DFT results

With r2SCAN, we obtain for Al3AsNP in P3m1 a lowest zone-centre optic mode frequency (negative when imaginary) of 86.40 1/cm.
With PET-OMAD-S (machine-learned potential), we obtain for C2SiTi in P63mc (-2% (0001) biaxial strain) a lowest zone-centre optic mode frequency (negative when imaginary) of 95.50 1/cm.
With PBE, we obtain for S2SeZn3 in P3m1 (ε_biax = +2.4% in the (11-20) plane, all other strains zero) a lowest zone-centre optic mode frequency (negative when imaginary) of 57.60 1/cm.
With r2SCAN, we obtain for Hg2La in P6/mmm (-1% (0001) biaxial strain) a lowest zone-centre optic mode frequency (negative when imaginary) of 43.16 1/cm.
With r2SCAN, we obtain for NbNiAl2 in Fm-3m a lowest zone-centre optic mode frequency (negative when imaginary) of 144.4 1/cm.
With MACE-MPA-0 (machine-learned potential), we obtain for AlB2-type Al2Th (under uniaxial strain of +2.4% in the [0001] direction, other dimensions fixed) a lowest zone-centre optic mode frequency (negative when imaginary) of 135.9 1/cm.
With rSCAN, we obtain for ordered AgGa0.5Al0.5O2 in C2/m a lowest zone-centre optic mode frequency (negative when imaginary) of -40.46 1/cm.
Calculations on L10 GaTi (+2.4% uniaxial strain parallel to [001]) with PBE yield a lowest zone-centre optic mode frequency (negative when imaginary) of 181.7 1/cm.